First-principles data

[r2SCAN] LiCa3Sb2H (Pnma): volume = 24 Å³/atom
[r²SCAN+U] NiMn5(PO4)6 (R3): volume = 12 Å³/atom
[r²SCAN+rVV10] Sr6N3HI2 (P-3m1): volume = 24 Å³/atom
[r²SCAN+U] MgMn3CrO8 (Cm): volume = 11 Å³/atom
[r2SCAN] BaScO(AsO4) (C2/c): volume = 15 Å³/atom
[r2SCAN] Sc5InGa3 intermetallic (P6_3/mcm): volume = 20 Å³/atom
[r2SCAN] Sr2PtCmO6 (P21/c): volume = 14 Å³/atom
[r2SCAN] CsNi(CN)2Br (I4/mmm): volume = 21 Å³/atom
[r2SCAN] palladium iridium oxide PdIrO4 (I4_1md): volume = 11 Å³/atom
[r2SCAN] BaPd3Ag9 intermetallic (C2/m): volume = 19 Å³/atom
[r2SCAN] sodium lithium antimonide NaLi2Sb (Fm-3m): volume = 20 Å³/atom
[r²SCAN+rVV10] C16H32N4O8S2 (P-1): volume = 9 Å³/atom
[r2SCAN] europium magnesium iron hydride Eu4Mg4Fe3H22 (P-43m): volume = 9 Å³/atom
[r2SCAN] Y3Rh2Sn4 intermetallic (C2/m): volume = 24 Å³/atom
[r2SCAN] lanthanum zinc phosphide LaZn3P3 (P6_3/m): volume = 22 Å³/atom
[r2SCAN] Mg2In2Sn intermetallic (C2/c): volume = 25 Å³/atom